formula & system & method & remark & isotropic hyperfine constant a$_{iso}$ of ¹³⁹La [MHz] & axial component T of the ¹³⁹La A-tensor (A∥ = a$_{iso}$ + 2T) [MHz] \\
\hline
hexagonal lanthanum(III) oxide & Hf$_{\mathrm{La}}$–V$_{\mathrm{La}}$, charge -1, spin 1/2, about C1 symmetry, nucleus: La with 7 O at 2.32 to 2.89 Å, 2.65 Å from the atom with the most spin & PBEsol on HSE06 geometries & this charge is never the stable one; not fully relaxed; the isotropic part lacks core polarization & -10.2 & 1.44 \\